First-principles data

Crystal  Symmetry  Case  Method  Remark  EPC constant λ  Average distance an electron travels between collisions at room temperature [nm]  measured
cubic PdCoSi  F-43m  -  r²SCAN  -  0.148  18.11  -
orthorhombic Ti3WTa2  Amm2  on the lattice of Ta2WMo3  r²SCAN  -  1.228  1.696  -
cubic InPtZr6  Pm-3  -  r²SCAN  -  0.857  1.825  -
monoclinic Mo2TaCN2  Cm  -  r²SCAN  -  0.426  7.511  -
BaPd2Al  Pmmn  -  r²SCAN  -  0.238  13.09  -
orthorhombic RhPt  Pmmn  -  GGA-PBEsol  -  0.446  5.480  -
orthorhombic RuV3  Cmcm  on the lattice of Ti3Ru  GGA-PBEsol  -  0.319  7.407  -
orthorhombic TiHf3N4  Pmmm  -  r²SCAN  -  0.968  3.354  -
monoclinic V4Ta2CN2  C2  on the lattice of Ta2Nb4CN2  r²SCAN  -  0.571  2.409  -
rock-salt TaC  Fm-3m  +1.6% biaxial strain in the (110) plane  r²SCAN  doubtful  1.146  3.034  unstrained TaC (Fm-3m): electron–phonon coupling constant = 0.62
TiMo7  Im-3m  -  r²SCAN  -  0.254  17.42  -
TaW2Ti  C2/m  -  r²SCAN  -  0.631  4.837  -
Cu2STe  P-4m2  +0.8% biaxial strain in the (100) plane  r²SCAN  -  0.412  6.975  -
orthorhombic Y2GeSi2  Immm  -  r²SCAN  -  0.327  9.275  -
cubic Al2NiRu  Fm-3m  -  r²SCAN  -  0.167  27.30  -
orthorhombic Al3NiRu2  Cmmm  -  r²SCAN  -  0.116  31.45  -